We ran DD-r2SCAN on the (C_Si–Ge_Si) defect complex in alpha-quartz SiO2 (net magnetization 1 μB (q = -1), 0 μB (q = -2)) (remark: one charge is never the lowest (negative U); the same atoms are lower as another defect; such values missed their lab check) and found that its emission width at 0 K (hole capture at charge -2) is 0.63 eV.
We ran HISS on the (Ga_Zn–V_In) defect complex in monoclinic InGaZnO4 (P2/m) (cation-ordered structure, In site coordinated by 6 O, average distance 2.19 Å, total magnetic moment 2 μB for q = 0 and 1 μB for q = -1) (remark: one charge is never the lowest (negative U); the same atoms are lower as another defect; such values missed their lab check) and found that its emission width at 0 K (electron capture at charge 0) is 0.54 eV.
When interstitial As in zinc-blende GaAs (F-43m) (net spin 0 μB at charge +1 and 1 μB at charge 0, in a metastable form at charge +1) is calculated with HISS (remark: such values missed their lab check), the emission width at 0 K (electron capture at charge +1) is 0.09 eV and the emission width at 0 K (hole capture at charge 0) is 0.11 eV.
We ran HSE06 on Ti on B's site in BN (F-43m) (net spin 0 μB at charge +1 and 1 μB at charge 0) (remark: such values missed their lab check) and found that its emission width at 0 K (electron capture at charge +1) is 0.61 eV and its emission width at 0 K (hole capture at charge 0) is 0.59 eV.
When Ir_Ga in GaP (net magnetization 0 μB (q = +2), 1 μB (q = +1)) is calculated with r²SCAN (remark: such values missed their lab check), the emission width at 0 K (electron capture at charge +2) is 0.14 eV.
When vanadium substituting for Zr in monoclinic ZrO2 (P2_1/c) (net magnetization 1 μB (q = 0), 2 μB (q = -1)) is calculated with r²SCAN (remark: the host also self-traps holes; such values missed their lab check), the emission width at 0 K (hole capture at charge -1) is 0.51 eV.
When Be_Ga in monoclinic Ga2O3 (4-fold O-coordinated Ga site, mean distance 1.84 Å, total magnetic moment 2 μB for q = +1 and 1 μB for q = 0) is calculated with HISS (remark: the same atoms are lower as another defect; such values missed their lab check), the emission width at 0 K (electron capture at charge +1) is 0.60 eV.
When N_O in cubic Y2O3 (Ia-3) (μ_tot(q = +4) = 1 μB, μ_tot(q = +3) = 2 μB, q = +3 in a metastable atomic configuration) is calculated with r²SCAN (remark: it has rearranged away from the named sites; one charge is never the lowest (negative U); a lower electronic state was found; such values missed their lab check), the emission width at 0 K (electron capture at charge +4) is 0.48 eV.
When the (Mg_Hf–V_O) defect complex in ordered Hf0.5Zr0.5O2 (Pc) (at an O site coordinated by 2 Hf and 2 Zr (mean distance 2.19 Å), magnetic moment 1 μB in charge state -1 and 0 μB in charge state -2, metastable configuration in charge state -1) is calculated with HISS (remark: the host also self-traps holes; such values missed their lab check), the emission width at 0 K (hole capture at charge -2) is 0.51 eV.
We ran HSE06 on the (Zn_Si–Cu_i) defect complex in Si (net magnetization 1 μB (q = 0), 0 μB (q = -1)) (remark: such values missed their lab check) and found that its emission width at 0 K (electron capture at charge 0) is 0.12 eV.
We ran DD-r2SCAN on Ge on Al's site next to a vacancy of N in wurtzite AlN (P63mc) (net spin 0 μB at charge -2 and 1 μB at charge -3) (remark: such values missed their lab check) and found that its emission width at 0 K (hole capture at charge -3) is 0.45 eV.
When Ta on Al's site in alpha-Al2O3 (R-3c) (net spin 0 μB at charge +2 and 1 μB at charge +1) is calculated with HSE06 (remark: such values missed their lab check), the emission width at 0 K (electron capture at charge +2) is 0.73 eV and the emission width at 0 K (hole capture at charge +1) is 0.73 eV.
We ran HISS on the (Sn_Hf–Ta_Hf) defect complex in monoclinic HfO2 (net magnetization 1 μB (q = -2), 2 μB (q = -3)) (remark: the pair isn't bound at some charges; the host also self-traps holes; such values missed their lab check) and found that its emission width at 0 K (hole capture at charge -3) is 0.54 eV.
When Au on Si's site in zinc-blende SiGe (F-43m) (an ordered alloy, net spin 2 μB at charge +1 and 1 μB at charge 0) is calculated with DD-r2SCAN (remark: the spin is unsure; a lower electronic state was found; such values missed their lab check), the emission width at 0 K (electron capture at charge +1) is 0.08 eV.
When Pt_Si in 3C-SiC (net magnetization 0 μB (q = +2), 1 μB (q = +1)) is calculated with HISS (remark: the same atoms are lower as another defect; such values missed their lab check), the emission width at 0 K (hole capture at charge +1) is 0.34 eV.
We ran HSE06 on Pt_C in cubic C (Fd-3m) (net magnetization 3 μB (q = -1), 2 μB (q = -2)) (remark: such values missed their lab check) and found that its emission width at 0 K (hole capture at charge -2) is 0.18 eV.